We ran r²SCAN on La$_{2}$CoCuAg (space group P2$_{1}$/m) and found that its quadrupole coupling size (Cu) is 28.4 MHz, its highest NQR line (Cu) is 15.4 MHz, its field gradient Vzz (Ag) is -3.78 ×10²¹ V/m² and its field gradient's asymmetry (Ag) is 0.32.